First-principles data

(2×2)-O_hcp/Ru(0001) at θ_O = 0.25, Cl atom (bonded to Si, and to Ru of the surface; Cl-Si 2.39 Å, Cl-surface Ru 2.41 Å; one of 2 alike) of intact adsorbed Si2Cl6, surface concentration Γ = 0.99 nm⁻² by RPBE ΔSCF on r²SCAN+rVV10 geometries (remark: not checked against measurements; at best metastable, as a reacted form is lower) => Cl 2p3/2 binding energy plus the adsorbate-free surface's work function minus the 2p3/2 binding energy of Cl bonded to Si in gaseous Si2Cl6 -2.99 eV